Calculated properties

* the second intermediate in the aqueous cleavage of the Si-O bond of SiF3-OGa(OH)2(H2O) (a cluster model of a silicate of Ga) by acid hydrolysis with H3O⁺, 3 further explicit waters, etchant at 1 mol/L, associative path; at this point: adduct: B3LYP-D4/C-PCM Si–O distance to the leaving group 1.622 angstrom
* zinc-blende ZnS (F-43m), phosphorus dopant on a zinc site (P_Zn): hybrid DFT (HSE06) nearest-neighbour distance dNN of P (neighbour: S), charge +3 2.08 angstrom, Δr(P) from the lattice site, q = +3 0.01 angstrom, nearest-neighbour distance dNN of P (neighbour: S), charge +1 2.21 angstrom, Δr(P) from the lattice site, q = +1 0.21 angstrom, nearest-neighbour distance dNN of P (neighbour: S), charge 0 2.26 angstrom, Δr(P) from the lattice site, q = 0 0.80 angstrom
* aqueous conversion of [Hg(C3H3O4)(H2O)4]⁺ (square pyramidal, singlet, ligand bound by 1 carboxyl O, protonated at carboxyl O) to [Hg(C3H3O4)(H2O)5]⁺ (octahedral, singlet, ligand bound by 1 carboxyl O, protonated at carboxyl O), balanced by liquid water; ligand, in any protonation state: malonate: ωB97M-V/SMD//B3LYP-D4 with 12 explicit outer waters and a learned potential's vibrations (remark: not checked against measurements; unsure by about 10 kJ/mol) standard Gibbs energy change (ΔG°, 25 °C) 5.0 kJ mol⁻¹
* HfZrO4 (Pc), Y on Zr's site, polar orthorhombic phase, Hf and Zr in alternate (001) planes, charge +1, spin 1, about C1 symmetry, nucleus: Y with 8 O at 2.14 to 3.04 Å, part of the defect, 2.38 Å from the atom with the most spin: hybrid DFT (HSE06) (remark: a lower, rearranged state exists; the isotropic part lacks core polarization) isotropic part of the ⁸⁹Y hyperfine tensor 2.31 MHz, A_dip(⁸⁹Y) (A∥ = A_iso + 2A_dip) -0.33 MHz
* Nb (Im-3m), Cl_i migration: r2SCAN+rVV10 + harmonic transition-state theory on rescaled r2SCAN geometries and vibrations (remark: not checked against measurements) base-10 logarithm of the diffusivity D (m²/s) at 100 °C -21.3, base-10 logarithm of the diffusivity D (m²/s) at 400 °C -14.9, base-10 logarithm of the diffusivity D (m²/s) at 800 °C -11.9, activation energy for diffusion from the Arrhenius slope at 400 °C 1.08 eV, log₁₀ of the diffusivity prefactor in m²/s at 400 °C -6.8
* SiO2 over Si3N4, N atom (bonded to 2 Si at 1.73 to 1.79 Å and 1 Sb at 2.07 Å; bonded to the added Sb; 5.0 Å into the amorphous Si3N4 from the other interface) at a Si dangling bond (backed by three N) with Sb in place of the Si (charge +1; spin moment 1 μB; 6.7 Å into the amorphous Si3N4 from the interface) in a stack: HSE06 ΔSCF (remark: atoms' shifts narrowly missed their lab check; one small model of the interface; the mean of any spin-split line) N 1s core-level shift (CLS) referenced to the same atom in the defect-free cell 0.28 eV
* monoclinic (P21/c) HfO2 with Sc on 12.5% of the cation sites and Mo on 6.25% of the cation sites, stress-free, one quasi-random Hf26Sc4Mo2O64 cell: HSE06 on r2SCAN+rVV10 geometries (remark: not checked against measurements) calculated E_gap (counting any defect levels) 2.90 eV
* clean Ni(111), reaction N2H4 → NH2* + NH2* (dissociative adsorption), 0.83 nm² cell: RPBE//r2SCAN+rVV10 (remark: not checked against measurements) energy of adsorption before reaction, with negative values for bound states -0.34 eV, reaction energy with the separated reactants as the zero of energy, to the product -1.66 eV
* N_O near the a-HfO2/a-SiO2 interface, 1.3 Å into the amorphous HfO2 from interface 1, at a site bonded to 3 Hf: hybrid DFT (HSE06) (remark: one site in one model; this method missed its lab check) isotropic 14N hyperfine splitting constant of the atom bearing the most spin density, in the +2 charge state 28.1 MHz
* P21/c monoclinic phase of HfO2 with Sn dopants occupying 6.25% of cation sites, clamped to the polar phase's (001) plane at +2% biaxial strain, in its own lowest orientation, one quasi-random Hf30Sn2O64 cell: DFT-PBEsol (remark: not checked against measurements) energy referenced to the polar Pca21 film -85.5 meV per formula unit
* 4H-SiC, phosphorus-arsenic pair (P_C–As_Si), on the hexagonal site of C and the quasi-cubic site of Si, net spin 0 μB at charge +2 and 1 μB at charge +1, in a metastable form at charge +2: HISS (remark: the same atoms are lower as another defect; one charge is never the lowest (negative U); the pair isn't bound at some charges; this method missed its lab check) trap level Et − Ev (2+/+) 2.95 eV, trap depth Ec − Et (2+/+) 0.74 eV
* rutile GeO2 (P42/mnm), copper dopant on a germanium site (Cu_Ge), charge -2, spin 1/2, about C2h symmetry, nucleus: O with 2 Ge at 1.82 to 1.83 Å and 1 Cu at 1.95 Å, 1.95 Å from the atom with the most spin, mean of 2 alike: r2SCAN on HSE06 geometries e²qQ/h for ¹⁷O 7.42 MHz, local spin population from Voronoi analysis 0.076 electrons